Q: What does GW (G0W0@r2SCAN) give for MgZnO₂ (#160) ((10-10)-plane biaxial strain: +1.2%)?
A: The calculated band gap is 3.6 eV.
Experimentally, Mg0.5Zn0.5O (alloy) has a band gap of 4.5 eV (film, metastable solid solution).

Task: estimate the PBEsol result for GaAlB₂P₄ (#38).
Answer: longitudinal speed of sound in a polycrystal 8.284 km/s, transverse speed of sound in a polycrystal 4.939 km/s and elastic Debye temperature 651.7 K

Q: What does HSE06+D3 give for CaAgSeBr (#166) (cell parameters taken from CaAgSeI)?
A: The mean distance to the nearest neighbour is 2.839 Å and the mean distance from the Br site to its 3 nearest neighbours is 2.938 Å.

Task: estimate the PET-OMat-S (machine-learned potential) result for Zr₄Nb₄SnGe₃ (#38).
Answer: elastic Debye temperature 336.1 K